DFT results

We ran a learned potential, quasi-harmonic to first order, on a structure that the potential relaxed and DFT didn't on MoReSi2 (No. 187) and found that its thermal expansion coefficient along the c axis at 300 K from a machine-learned potential is 8.4 10⁻⁶/K. We ran a learned potential, quasi-harmonic to first order, on a structure that the potential relaxed and DFT didn't on NaBiNiO4 (No. 26) and found that its thermal expansion coefficient along the c axis at 300 K from a machine-learned potential is 15.3 10⁻⁶/K. We ran a learned potential, quasi-harmonic to first order, on a structure that the potential relaxed and DFT didn't on MgAl2S4 (No. 63) and found that its thermal expansion coefficient along the c axis at 300 K from a machine-learned potential is 3.4 10⁻⁶/K. When Cs2CaCdF6 (No. 225) is calculated with a learned potential, quasi-harmonic to first order, on a structure that the potential relaxed and DFT didn't, the thermal expansion coefficient along the c axis at 300 K from a machine-learned potential is 14.4 10⁻⁶/K.